DD-r2SCAN run on 4H-silicon carbide (space group No. 186), B-on-Si substitution, energetically preferred configuration in each charge state (remark: not checked against measurements) finished: relaxation volume (charge state -1, electron reservoir at the VBM) = -6.0 Å3, charge-state -1 relaxation volume, Fermi level pinned to the conduction band edge = -6.5 Å3, change in formation energy per unit tensile biaxial strain in the (001) plane for charge state -1 with the Fermi level at the valence band maximum = 197 meV/%, linear coefficient of E_f(ε) for uniaxial stress in the [100] direction, ε > 0 in tension, charge state -1, ε_F at the VBM = 79 meV/%
DD-r2SCAN run on Si (silicon), Ag at a substitutional site, energetically preferred configuration in each charge state (remark: the spin is unsure) finished: relaxation volume in charge state 0 = 5.1 Å3, strain derivative of the formation energy in charge state 0 under tensile biaxial strain in the (001) plane = -40 meV/%, formation energy change per unit tensile strain under [110] uniaxial stress, defect charge 0 = -19 meV/%
DD-r2SCAN run on monoclinic hafnium oxide, F-on-O substitution, energetically preferred configuration in each charge state (remark: not checked against measurements) finished: relaxation volume (charge state +1, electron reservoir at the VBM) = -0.5 Å3, charge-state +1 relaxation volume, Fermi level pinned to the conduction band edge = 0.7 Å3, change in formation energy per unit tensile biaxial strain in the (001) plane for charge state +1 with the Fermi level at the valence band maximum = 12 meV/%, linear coefficient of E_f(ε) for uniaxial stress in the [100] direction, ε > 0 in tension, charge state +1, ε_F at the VBM = 33 meV/%